Simulation summary

1. Co-Ni-Pt compound Co3Ni2Pt4 (C2/m, No. 12): DFT-r2SCAN net spin moment 1.01 μB per atom
2. hafnium titanium oxide HfTi2O6 (C2/m, No. 12): r²SCAN+rVV10 formation energy -3.50 eV/atom